Crystal; System; Functional; Angle N-Ti-N [degrees]
gaseous TiF2(NMe2)2; name: bis(dimethylamido)difluorotitanium; ωB97X-D3(BJ); 106